When 4H-SiC(000-1)–H (one H per topmost C) after Br substitution at 3.1 sites per nm² (cell area 0.98 nm²) is calculated with r²SCAN+rVV10 (remark: from a provisional projection; on the hexagonally stacked one of this polytype's two terraces), the mean Br-C ICOHP for added bromine bonded to 1 C is -5.77 eV and the ICOBI bond index of the Br–C bonds, averaged over added Br with C coordination number 1 is 0.91.